Simulation summary

With r²SCAN+rVV10 and r²SCAN, we obtain for HgZnSe2 (space group Pmn2_1, no. 31) an elastic stiffness constant C11 of 83.4 GPa, an elastic stiffness constant C12 of 51.4 GPa, an elastic stiffness constant C13 of 38.6 GPa, an elastic stiffness constant C22 of 90.7 GPa, an elastic stiffness constant C23 of 39.1 GPa and an elastic stiffness constant C33 of 100 GPa.
With r²SCAN, we obtain for BaSO3 (space group Pm, no. 6) an elastic stiffness constant C46 of 1.6 GPa.
With r²SCAN+rVV10 and r²SCAN, we obtain for Sr2YAlTe5 (space group Cmc2_1, no. 36) an elastic stiffness constant C11 of 79.9 GPa, an elastic stiffness constant C12 of 18.9 GPa, an elastic stiffness constant C13 of 26.4 GPa, an elastic stiffness constant C22 of 48.7 GPa, an elastic stiffness constant C23 of 26.3 GPa and an elastic stiffness constant C33 of 52.9 GPa.
With r²SCAN+U and HSE06, we obtain for Co3B7O13Cl (space group R3c) an elastic stiffness constant C11 of 307 GPa, an elastic stiffness constant C12 of 92.0 GPa, an elastic stiffness constant C13 of 84.3 GPa, an elastic stiffness constant C33 of 253 GPa, an elastic stiffness constant C44 of 95.4 GPa and an elastic stiffness constant C14 of -11.3 GPa.
Calculations on KAsSe2 (space group Cc) with r²SCAN+rVV10 and r²SCAN yield an elastic stiffness constant C11 of 27.0 GPa, an elastic stiffness constant C12 of 10.1 GPa, an elastic stiffness constant C13 of 7.3 GPa, an elastic stiffness constant C22 of 22.1 GPa, an elastic stiffness constant C23 of 5.0 GPa and an elastic stiffness constant C33 of 46.4 GPa.
Calculations on NaGdCoWO6 (space group P2_1, no. 4) with r²SCAN+U and HSE06 yield an elastic stiffness constant C11 of 225 GPa, an elastic stiffness constant C12 of 104 GPa, an elastic stiffness constant C13 of 101 GPa, an elastic stiffness constant C22 of 227 GPa, an elastic stiffness constant C23 of 104 GPa and an elastic stiffness constant C33 of 221 GPa.
Calculations on In2Se3 (space group Cc, no. 9) with r²SCAN+rVV10 and r²SCAN yield an elastic stiffness constant C11 of 52.1 GPa, an elastic stiffness constant C12 of 18.9 GPa, an elastic stiffness constant C13 of 14.9 GPa, an elastic stiffness constant C22 of 47.3 GPa, an elastic stiffness constant C23 of 11.1 GPa and an elastic stiffness constant C33 of 65.6 GPa.
Calculations on SbP5 (space group Cm) with r²SCAN+rVV10 and r²SCAN yield an elastic stiffness constant C44 of 6.1 GPa, an elastic stiffness constant C55 of 9.7 GPa, an elastic stiffness constant C66 of 46.5 GPa, an elastic stiffness constant C15 of 2.4 GPa, an elastic stiffness constant C25 of 7.2 GPa and an elastic stiffness constant C35 of -3.3 GPa.
With r²SCAN+rVV10 and r²SCAN, we obtain for K2HgSnSe4 (space group I-42m) an elastic stiffness constant C11 of 44.5 GPa, an elastic stiffness constant C12 of 14.6 GPa, an elastic stiffness constant C13 of 11.8 GPa, an elastic stiffness constant C33 of 71.4 GPa, an elastic stiffness constant C44 of 12.1 GPa and an elastic stiffness constant C66 of 13.7 GPa.
Calculations on MgHg2S3 (space group Cmc21) with r²SCAN+rVV10 and r²SCAN yield an elastic stiffness constant C44 of 13.3 GPa, an elastic stiffness constant C55 of 12.5 GPa and an elastic stiffness constant C66 of 14.4 GPa.
Calculations on Ca4BiAsO (space group I4mm) with r²SCAN yield an elastic stiffness constant C11 of 111 GPa, an elastic stiffness constant C12 of 28.4 GPa, an elastic stiffness constant C13 of 25.0 GPa, an elastic stiffness constant C33 of 87.0 GPa, an elastic stiffness constant C44 of 34.3 GPa and an elastic stiffness constant C66 of 43.1 GPa.
Calculations on ZnBeSe2 (space group Pmc21) with r²SCAN yield an elastic stiffness constant C11 of 125 GPa, an elastic stiffness constant C12 of 48.1 GPa, an elastic stiffness constant C13 of 33.6 GPa, an elastic stiffness constant C22 of 131 GPa, an elastic stiffness constant C23 of 36.4 GPa and an elastic stiffness constant C33 of 154 GPa.
With r²SCAN and HSE06, we obtain for SrLaZnRuO6 (space group Pc, no. 7) an elastic stiffness constant C44 of 78.9 GPa, an elastic stiffness constant C55 of 74.9 GPa, an elastic stiffness constant C66 of 51.8 GPa, an elastic stiffness constant C15 of -4.8 GPa, an elastic stiffness constant C25 of -0.2 GPa and an elastic stiffness constant C35 of 1.6 GPa.
With r²SCAN, we obtain for Cu2InAlSe2S2 (space group C2, no. 5) an elastic stiffness constant C46 of -0.8 GPa.
Calculations on FeGa2(PO4)3 (space group C2, no. 5) with r²SCAN+U and HSE06 yield an elastic stiffness constant C44 of 29.4 GPa, an elastic stiffness constant C55 of 31.2 GPa, an elastic stiffness constant C66 of 18.6 GPa, an elastic stiffness constant C15 of 4.2 GPa, an elastic stiffness constant C25 of -3.1 GPa and an elastic stiffness constant C35 of -1.5 GPa.
With r²SCAN, we obtain for Na4Ga3Si3O12Cl (space group P-43n, no. 218) an elastic stiffness constant C11 of 85.6 GPa, an elastic stiffness constant C12 of 47.6 GPa and an elastic stiffness constant C44 of 30.0 GPa.
With r²SCAN, we obtain for SrGe3S4 (space group Pm, no. 6) an elastic stiffness constant C11 of 56.8 GPa, an elastic stiffness constant C12 of 37.3 GPa, an elastic stiffness constant C13 of 19.9 GPa, an elastic stiffness constant C22 of 85.8 GPa, an elastic stiffness constant C23 of 17.1 GPa and an elastic stiffness constant C33 of 77.2 GPa.
With r²SCAN+rVV10 and r²SCAN, we obtain for C3H9Cl3GaOP (space group Cc, no. 9) an elastic stiffness constant C11 of 19.6 GPa, an elastic stiffness constant C12 of 4.0 GPa, an elastic stiffness constant C13 of 10.8 GPa, an elastic stiffness constant C22 of 16.2 GPa, an elastic stiffness constant C23 of 6.5 GPa and an elastic stiffness constant C33 of 14.6 GPa.
With r²SCAN+U+rVV10 and HSE06, we obtain for NH4VO(PO4)·H2O (space group P21) an elastic stiffness constant C44 of 16.6 GPa, an elastic stiffness constant C55 of 10.2 GPa, an elastic stiffness constant C66 of 15.3 GPa, an elastic stiffness constant C15 of -4.1 GPa, an elastic stiffness constant C25 of -1.0 GPa and an elastic stiffness constant C35 of -0.1 GPa.
Calculations on LaBiCu2O2S2 (space group P4mm) with r²SCAN yield an elastic stiffness constant C11 of 172 GPa, an elastic stiffness constant C12 of 56.5 GPa, an elastic stiffness constant C13 of 61.1 GPa, an elastic stiffness constant C33 of 111 GPa, an elastic stiffness constant C44 of 26.4 GPa and an elastic stiffness constant C66 of 44.7 GPa.
Calculations on NiV3O8 (space group C2, no. 5) with r²SCAN+U and HSE06 yield an elastic stiffness constant C44 of 19.1 GPa, an elastic stiffness constant C55 of 19.6 GPa, an elastic stiffness constant C66 of 3.6 GPa, an elastic stiffness constant C15 of -4.7 GPa, an elastic stiffness constant C25 of -1.5 GPa and an elastic stiffness constant C35 of 2.4 GPa.
Calculations on Ba3SrMg4F16 (space group Cm) with r²SCAN yield an elastic stiffness constant C46 of -11.2 GPa.
Calculations on Mg2Ge2As3P (space group C2, no. 5) with r²SCAN yield an elastic stiffness constant C46 of 3.1 GPa.
With r²SCAN+rVV10 and r²SCAN, we obtain for BaAu2GeSe2S2 (space group C2) an elastic stiffness constant C11 of 43.5 GPa, an elastic stiffness constant C12 of 28.5 GPa, an elastic stiffness constant C13 of 28.4 GPa, an elastic stiffness constant C22 of 82.7 GPa, an elastic stiffness constant C23 of 26.6 GPa and an elastic stiffness constant C33 of 37.2 GPa.